Computed values

Crystal & Symmetry & Theory & First plasmon energy E$_{p}$ (best-conducting or mean polarisation) [eV] \\
\hline
SrIn$_{3}$ & P6$_{3}$/mmc, no. 194 & r2SCAN, for the best-conducting or the mean polarisation & 10.89 \\